DFT results

Cl on N's site in a stack of amorphous HfO2 and amorphous SiO2 between TiN(001) electrodes with 1.7 more O per nm², in the electrode's outer plane at interface 1 (with the amorphous HfO2), at a site bonded to 5 Ti, 8.6×10¹³ per cm² / LAK (remark: one site in one model; not checked against measurements) / formation energy at the electrode's Fermi level (against Cl2 molecules and N2 molecules) 2.30 eV